Calculated properties

aqueous cleavage of the Si-O bond of Si(OH)2-O in the ring Si(OH)2O(SiH2O)4 (a cluster model of SiO2) by F⁻ with NH4⁺, 3 further explicit waters, etchant at 1 mol/L, its parts already together, associative path
functional: LC-ωPBE-D3(BJ)/SMD//B3LYP-D4
remark: this method missed its lab check
largest free energy barrier at 25 °C measured from the reactants or any preceding minimum: 62.5 kJ/mol
log10(k<sub>Eyring</sub>/s⁻¹) per bond at 25 °C with 1 mol/L pre-associated etchant: 1.8

aqueous cleavage of the Si-H bond of Si-H on the dimer of a nine-atom cage cut from Si(100) and capped with H (a cluster model of silicon) by OH⁻ with N(CH3)4⁺, 3 further explicit waters, etchant at 1 mol/L, its parts already together, associative path
functional: ωB97M-V/C-PCM//B3LYP-D4
remark: this method missed its lab check
largest free energy barrier at 25 °C measured from the reactants or any preceding minimum: 57.9 kJ/mol
log10(k<sub>Eyring</sub>/s⁻¹) per bond at 25 °C with 1 mol/L pre-associated etchant: 2.6

Si–H oxidation in SiH(SiH<sub>3</sub>)<sub>2</sub>–H (Si cluster model) by H<sub>2</sub>O<sub>2</sub>(aq), 4 further explicit waters, etchant at 1 mol/L, an alternative to the lowest path found, one-step oxidation
functional: LC-ωPBE-D3(BJ)/SMD//B3LYP-D4
remark: this method missed its lab check
largest free energy barrier at 25 °C measured from the reactants or any preceding minimum: 201.1 kJ/mol

Si-N bond breaking by H2O, with assistance from H<sub>3</sub>PO<sub>4</sub>, in the water-solvated Si(NH<sub>2</sub>)<sub>3</sub>-NHBH<sub>2</sub> cluster model of SiBN, 3 further explicit waters, etchant at 1 mol/L, associative path
functional: ωB97M-V/C-PCM//B3LYP-D4
remark: this method missed its lab check; probably overstates the barrier, as another protonated group would leave first; ωB97M-V's Si-N barriers are far below those from measured etch rates
Gibbs free energy barrier at 25 °C (largest rise from the reactants or any preceding minimum, including off-path minima): 122.3 kJ/mol
log10 of the pseudo-first-order Eyring rate constant per bond in s⁻¹ at 25 °C and 1 mol/L etchant: -8.6

aqueous cleavage of the Si-Br bond of Si(SiH3)3-Br (a cluster model of silicon after a halogen's etch) by HO2⁻ (keeping its O-O bond), 3 further explicit waters, etchant at 1 mol/L, an alternative to the lowest path found, associative path
functional: ωB97M-V/SMD//B3LYP-D4
remark: this method missed its lab check; rough, as a constrained structure stands in for a saddle
largest free energy barrier at 25 °C measured from the reactants or any preceding minimum: 22.0 kJ/mol

wet-etch cleavage of the Si-C bond of SiF<sub>3</sub>-CH<sub>2</sub>NH<sub>2</sub> by HF in water (cluster stand-in for an as-deposited or plasma-exposed low-k film), 3 further explicit waters, etchant at 1 mol/L, associative path
functional: DLPNO-CCSD(T)/CBS//B3LYP-D4 plus ωB97M-V/SMD solvation
remark: this method missed its lab check
Gibbs free energy barrier at 25 °C (largest rise from the reactants or any preceding minimum, including off-path minima): 125.5 kJ/mol
log10 of the pseudo-first-order Eyring rate constant per bond in s⁻¹ at 25 °C and 1 mol/L etchant: -9.2

aqueous cleavage of the Ge-O bond of Ge(GeH3)3-OH (a cluster model of germanium) by OH⁻, 3 further explicit waters, etchant at 1 mol/L, associative path
functional: ωB97M-V/C-PCM//B3LYP-D4
remark: this method missed its lab check; rough, as its top isn't a saddle
largest free energy barrier at 25 °C measured from the reactants or any preceding minimum: 44.3 kJ/mol
log10 of the pseudo-first-order Eyring rate constant per bond in s⁻¹ at 25 °C and 1 mol/L etchant: 5.0

Si–N bond cleavage by aqueous OH⁻ in the silicon nitride cluster model Si(NH<sub>2</sub>)<sub>3</sub>-NH<sub>2</sub>, no further explicit waters, etchant at 1 mol/L, associative path
functional: LC-ωPBE-D3(BJ)/SMD//B3LYP-D4
remark: this method missed its lab check; with so few waters the barrier may be far off; ωB97M-V's Si-N barriers are far below those from measured etch rates
largest free energy barrier at 25 °C measured from the reactants or any preceding minimum: 90.3 kJ/mol
log10 of the pseudo-first-order Eyring rate constant per bond in s⁻¹ at 25 °C and 1 mol/L etchant: -3.0

aqueous SiF<sub>3</sub>-OSi(OH)<sub>3</sub> + H<sub>3</sub>PO<sub>4</sub> + H<sub>3</sub>O⁺ reaction (Si–O cleavage, SiO<sub>2</sub> cluster model), 3 further explicit waters, etchant at 1 mol/L, its parts already together, associative path
functional: r²SCAN-D4/SMD//B3LYP-D4
remark: this method missed its lab check
largest free energy barrier at 25 °C measured from the reactants or any preceding minimum: 55.6 kJ/mol
log10(k<sub>Eyring</sub>/s⁻¹) per bond at 25 °C with 1 mol/L pre-associated etchant: 3.0

aqueous cleavage of the Si-O bond of SiH(CH<sub>3</sub>)<sub>2</sub>-OSiH<sub>3</sub> (a cluster model of a silylated oxide or low-k film) by HF, 3 further explicit waters, etchant at 1 mol/L, associative path
functional: r²SCAN-D4/SMD//B3LYP-D4
remark: this method missed its lab check
largest free energy barrier at 25 °C measured from the reactants or any preceding minimum: 77.1 kJ/mol
log10 of the pseudo-first-order Eyring rate constant per bond in s⁻¹ at 25 °C and 1 mol/L etchant: -0.7

HF-induced splitting of Al(OH)F(H<sub>2</sub>O)-NHAl(OH)<sub>2</sub>(H<sub>2</sub>O) (AlN model cluster) at its Al–N bond under aqueous conditions, 3 further explicit waters, etchant at 1 mol/L, a path on which the metal first binds the new group
functional: ωB97M-V/SMD//B3LYP-D4
remark: this method missed its lab check; the metal has fewer neighbors than in many solids, so may react far more easily than its film; the metal may hold too few waters; ωB97M-V's barriers on metals are below measured ones; forms with a further bridge, which can be much lower, were left out
largest free energy barrier at 25 °C measured from the reactants or any preceding minimum: 57.5 kJ/mol
log10 of the pseudo-first-order Eyring rate constant per bond in s⁻¹ at 25 °C and 1 mol/L etchant: 2.7

Si-O bond-breaking step in wet etching of low-k SiCOH (modeled by the Si(CH<sub>3</sub>)<sub>2</sub>(OH)-OSiH<sub>3</sub> cluster) by aqueous H<sub>2</sub>PO<sub>4</sub>⁻, 3 further explicit waters, etchant at 1 mol/L, associative path
functional: ωB97M-V/SMD//B3LYP-D4
remark: this method missed its lab check
largest free energy barrier at 25 °C measured from the reactants or any preceding minimum: 98.8 kJ/mol
log10 of the pseudo-first-order Eyring rate constant per bond in s⁻¹ at 25 °C and 1 mol/L etchant: -4.5
log10 k<sub>Eyring</sub> (second order, per bond, k in L mol⁻¹ s⁻¹, dilute limit, 25 °C): -4.5

the aqueous cleavage of the Si-O bond of Si(CH3)(OH)2-OSi(OH)3 (a cluster model of a low-k organosilicate) by two HF, 3 further explicit waters, etchant at 1 mol/L, its parts already together, associative path
functional: PBE0-D3(BJ)/SMD//B3LYP-D4
remark: this method missed its lab check
largest free energy barrier at 25 °C measured from the reactants or any preceding minimum: 68.7 kJ/mol
log10(k<sub>Eyring</sub>/s⁻¹) per bond at 25 °C with 1 mol/L pre-associated etchant: 0.8

the aqueous cleavage of the Ta-O bond of TaO(OH)2-OTaO(OH)2 (a cluster model of Ta2O5) by OH⁻, 6 further explicit waters, etchant at 1 mol/L, hydrolysis
functional: ωB97M-V/C-PCM//B3LYP-D4
remark: this method missed its lab check; the metal has fewer neighbors than in many solids, so may react far more easily than its film; the metal may hold too few waters; ωB97M-V's barriers on metals are below measured ones; forms with a further bridge, which can be much lower, were left out
largest free energy barrier at 25 °C measured from the reactants or any preceding minimum: 69.6 kJ/mol
log10 of the pseudo-first-order Eyring rate constant per bond in s⁻¹ at 25 °C and 1 mol/L etchant: 0.6

aqueous oxidation of the Ge-Ge bond of GeH2-Ge on an edge of a ten-atom cage cut from germanium and capped with H, as on a (100) face (a cluster model of germanium) by H2O2, 3 further explicit waters, etchant at 1 mol/L, one-step oxidation
functional: ωB97M-V/SMD//B3LYP-D4
remark: this method missed its lab check; B3LYP-D4 and ωB97M-V disagree, so the saddle may be misplaced; probably too high, as this functional overestimates saddles with a long O-O bond; ωB97M-V's barriers for Ge and SiGe are far above those from measured etch rates
largest free energy barrier at 25 °C measured from the reactants or any preceding minimum: 172.7 kJ/mol
log10 of the pseudo-first-order Eyring rate constant per bond in s⁻¹ at 25 °C and 1 mol/L etchant: -17.5
log10 k<sub>Eyring</sub> (second order, per bond, k in L mol⁻¹ s⁻¹, dilute limit, 25 °C): -17.5

Si-O bond-breaking step in wet etching of low-k SiCOH (modeled by the Si(CH<sub>3</sub>)<sub>2</sub>(OH)-OSi(OH)<sub>3</sub> cluster) by aqueous H<sub>2</sub>PO<sub>4</sub>⁻, 3 further explicit waters, etchant at 1 mol/L, associative path
functional: PBE0-D3(BJ)/SMD//B3LYP-D4
remark: this method missed its lab check; a lower path may exist
largest free energy barrier at 25 °C measured from the reactants or any preceding minimum: 106.3 kJ/mol
log10 of the pseudo-first-order Eyring rate constant per bond in s⁻¹ at 25 °C and 1 mol/L etchant: -5.8

OH⁻-driven cleavage of the Ge-O linkage of GeH<sub>3</sub>-OH in water, 3 further explicit waters, etchant at 1 mol/L, associative path
functional: ωB97M-V/C-PCM//B3LYP-D4
remark: this method missed its lab check
largest free energy barrier at 25 °C measured from the reactants or any preceding minimum: 32.2 kJ/mol
log10 of the pseudo-first-order Eyring rate constant per bond in s⁻¹ at 25 °C and 1 mol/L etchant: 7.2

H<sub>3</sub>O⁺-assisted cleavage of the Si-Si bond in the silicon model cluster SiHF<sub>2</sub>-SiH<sub>3</sub> by HF in water, 3 further explicit waters, etchant at 1 mol/L, its parts already together, associative path
functional: ωB97M-V/C-PCM//B3LYP-D4
remark: this method missed its lab check
largest free energy barrier at 25 °C measured from the reactants or any preceding minimum: 138.1 kJ/mol
log10(k<sub>Eyring</sub>/s⁻¹) per bond at 25 °C with 1 mol/L pre-associated etchant: -11.4

aqueous reaction between the OH⁻ anion and SiH<sub>2</sub>(OH)-H that breaks the Si–H bond, 3 further explicit waters, etchant at 1 mol/L, associative path
functional: r²SCAN-D4/SMD//B3LYP-D4
remark: this method missed its lab check
largest free energy barrier at 25 °C measured from the reactants or any preceding minimum: 55.3 kJ/mol
log10 of the pseudo-first-order Eyring rate constant per bond in s⁻¹ at 25 °C and 1 mol/L etchant: 3.1

the aqueous cleavage of the Si-Br bond of Si(SiH3)3-Br (a cluster model of silicon after a halogen's etch) by water, 1 further explicit water, in pure water, associative path
functional: ωB97M-V/SMD//B3LYP-D4
remark: this method missed its lab check; rough, as its top isn't a saddle
largest free energy barrier at 25 °C measured from the reactants or any preceding minimum: 65.8 kJ/mol
per-bond log10 TST rate (rate in s⁻¹) in water alone at T = 25 °C: 1.3

attack by water, facilitated by aqueous H<sub>2</sub>PO<sub>4</sub>⁻, that cleaves the Si–N linkage of a Si(NHSiH<sub>3</sub>)<sub>3</sub>-NH<sub>2</sub> cluster representing silicon nitride, 3 further explicit waters, etchant at 1 mol/L, associative path
functional: ωB97M-V/C-PCM//B3LYP-D4
remark: this method missed its lab check; another of the molecules may react from a side branch more easily; ωB97M-V's Si-N barriers are far below those from measured etch rates
largest free energy barrier at 25 °C measured from the reactants or any preceding minimum: 52.9 kJ/mol

aqueous cleavage of the Si-O bond of Si-OH at a corner of the cube Si8O12, whose other corners bear H (a cluster model of SiO2) by HF, 3 further explicit waters, etchant at 1 mol/L, an alternative to the lowest path found, associative path
functional: ωB97M-V/C-PCM//B3LYP-D4
remark: this method missed its lab check
largest free energy barrier at 25 °C measured from the reactants or any preceding minimum: 78.0 kJ/mol

breaking of the Ge-H bond by aqueous NH<sub>2</sub>O⁻ in germanium modeled as the cluster GeH<sub>2</sub>(GeH<sub>3</sub>)-H, 3 further explicit waters, etchant at 1 mol/L, associative path
functional: ωB97M-V/C-PCM//B3LYP-D4
remark: this method missed its lab check; ωB97M-V's barriers for Ge and SiGe are far above those from measured etch rates
largest free energy barrier at 25 °C measured from the reactants or any preceding minimum: 123.0 kJ/mol
log10 of the pseudo-first-order Eyring rate constant per bond in s⁻¹ at 25 °C and 1 mol/L etchant: -8.8

aqueous cleavage of the Si-O bond of SiF-O at a bridgehead of the cage Si(OSiH2O)3SiH (a cluster model of SiO2) by F⁻, 3 further explicit waters, etchant at 1 mol/L, an alternative to the lowest path found, associative path
functional: ωB97M-V/SMD//B3LYP-D4
remark: this method missed its lab check
largest free energy barrier at 25 °C measured from the reactants or any preceding minimum: 54.0 kJ/mol